DFT results

Crystal  Space group  System  Functional  Voigt–Reuss–Hill shear modulus [GPa]  Young's modulus E in the Hill approximation [GPa]  Elastic stiffness coefficient c11 [GPa]  Elastic stiffness coefficient c12 [GPa]  Elastic stiffness coefficient c44 [GPa]  Isotropic Poisson ratio (VRH)
LiPdCd2  Fm-3m  at 5 GPa  PET-MAD-S 1.6 (machine-learned potential)  21.98  61.45  105.3  97.80  56.47  0.398